Calculated properties

Crystal; Space group; System; Method; Result
Cd2Mg4N; #141; -; r2SCAN; E_form -0.34 eV per atom
SbAsSe3; Pnma; -; HSE06; computed smallest direct gap 0.98 eV
InNbO3; #148; -; HSEsol; net spin moment 0.00 μ_B/atom
AlGa10Hf3Zn2; #99; -; r²SCAN+rVV10; "mass per unit volume 8.82 g cm⁻³; energy relative to competing phases 79 meV/atom; atomization energy per atom 3.85 eV per atom; density of states at the Fermi energy 0.30 per eV per atom"
O8Ra3Sb2; #166; -; r2SCAN; "shear modulus 29 GPa; Young modulus 75 GPa"
Cu7MnO28Sr16; #1; -; r²SCAN+U; cell volume per atom 13.9 Å^3/atom
La3IrCl3; I4132; -; r²SCAN+rVV10; computed energy gap 0.00 eV
BiCl4Cs; #15; -; HSE06; computed energy gap 4.56 eV
tricalcium uranate; #148; -; TASK; computed TASK lowest direct band gap minus fundamental band gap 0.00 eV
CrFe4; #69; (015) facet; r2SCAN; WF 3.86 eV
CaO4Sr; #5; -; HSE06; computed smallest direct gap 5.63 eV
Co2VGa; Fm-3m; -; r2SCAN; "shear modulus 108 GPa; Young modulus 277 GPa"